DFT results

Calculations on an O atom (neighbours Ga at 1.83 Å (which has 4 O), Zn at 1.94 Å (4 O), In at 2.10 Å (5 O); 3.05 Å from the defect) at an O vacancy (charge +2; the missing O was bonded to 1 In, 2 Ga and 1 Zn; nearest metals Ga at 2.1 Å, Ga at 2.2 Å, In at 2.7 Å, Ga at 3.0 Å and Zn at 3.1 Å) in amorphous oxide with a metal composition of In:Ga:Zn = 2:1:1 (smeared by 1 eV, energy axis anchored to the peak position measured for ZnO) with r2SCAN with half a core hole (remark: such values missed their lab check; a learned potential made the glass; includes a lasting rearrangement of the glass) yield a X-ray absorption onset E_onset at the O K edge (0.25 Mb criterion) of 531.73 eV, an intensity-weighted mean energy of the O K-edge absorption (528–548 eV) of 538.79 eV, a photon energy of the 1st of 4 absorption maxima at the oxygen K edge of 534.0 eV, an energy of the 2nd of 4 peaks in the O K-edge XANES of 535.8 eV, a photon energy at the 3rd of 4 O K-edge absorption maxima of 538.8 eV and an O K-edge XANES peak energy (peak 4 of 4) of 545.5 eV.
Calculations on an O atom (neighbours Zn at 1.92 Å (which has 4 O), Ga at 1.96 Å (5 O), Zn at 1.96 Å (5 O), Zn at 2.24 Å (5 O)) in amorphous In-Ga-Zn oxide (In:Ga:Zn = 1:1:4) (defect-free, quenched sample 1, 1 eV broadening, energy scale calibrated to ZnO's measured peak) with LAK with a full core hole on r2SCAN geometries (remark: such values missed their lab check; a learned potential made the glass) yield a X-ray absorption onset E_onset at the O K edge (0.25 Mb criterion) of 531.84 eV, an intensity-weighted mean energy of the O K-edge absorption (528–548 eV) of 539.10 eV, a photon energy of the 1st of 4 absorption maxima at the oxygen K edge of 533.5 eV, an energy of the 2nd of 4 peaks in the O K-edge XANES of 538.1 eV, a photon energy at the 3rd of 4 O K-edge absorption maxima of 542.7 eV and an O K-edge XANES peak energy (peak 4 of 4) of 547.1 eV.